First-principles data

Ti2VB6 [P6/mmm] / DFT (PBEsol) / lowest zone-center optical phonon frequency (negative if imaginary) 314.2 cm^-1 / basal-plane ρ$_{e}$-ph at 300 K 6.384 μΩ-cm / ρ$_{c}$ (phonon-limited, 300 K) 6.162 μΩ-cm / λ 0.219 / electron mean free path at 300 K 16.77 nm
Sb$_{2}$ZnZr [Amm2] / DFT (PBEsol) / cell volume per atom 22 Å^3/atom